Simulation summary

| crystal | symmetry | theory | volume per atom [Å3/atom] |
|---|---|---|---|
| AgAl₅S₈ | R3̄m | r²SCAN | 18.5 |
| U₂TaC₃ | P3̄m1 | GGA-PBE | 13.5 |
| Li6BeO4 | P42/nmc | r²SCAN | 7.8 |
| KCrN₂H₂ | R3̄m | r²SCAN | 9.9 |